Compound, Case, Method, Remark, Result
bare (-111) surface of monoclinic HfO2, "C atom (bonded to 3 H and In; C-In 2.18 Å) of intact adsorbed InMe3, coverage 0.76 per nm²", r2SCAN ΔSCF on r2SCAN+rVV10 geometries, not checked against measurements, chemical shift ΔEb of the C 1s core level relative to C with 3 H and one In as bonded neighbours in an isolated In(CH3)3 molecule -0.61 eV; initial-state part of the C 1s shift (relative to C bonded to 3 H and In in gaseous InMe3) 0.60 eV; final-state (screening) part of the C 1s shift (relative to C bonded to 3 H and In in gaseous InMe3) -1.21 eV
post-reaction complex for the gas-phase ligand metathesis MoF5 + Al(CH3)3 → Mo(CH3)F4 + Al(CH3)2F, doublet, ωB97X-V, -, r_Al–F (bond formed during the reaction) 1.79 Å; Al–F Mayer BO (bond made in the reaction) 0.62
"one Na atom on a free-standing 1H-MoSe2 monolayer with an Se tetravacancy, two adjacent sites vacant in both the top and bottom faces", -, rev-vdW-DF2 on r2SCAN+rVV10 geometries, not checked against measurements, energy barrier for passing through the monolayer from the landing site 2.24 eV
"the aqueous cleavage of the Si-O bond of Si(OH)-O at a corner of the cage Si4O6, whose other corners bear H (a cluster model of SiO2) by acid hydrolysis with H3O⁺", "3 further explicit waters, etchant at 1 mol/L, associative path", ωB97M-V/C-PCM//B3LYP-D4, "this method missed its lab check; probably too high, as the hydronium must stay beside the bond", ΔG‡ at 25 °C (maximum rise in G from the reactants or any prior minimum) 74.6 kJ/mol; log10 of the per-bond transition state theory rate in s⁻¹ at 25 °C in 1 M etchant -0.3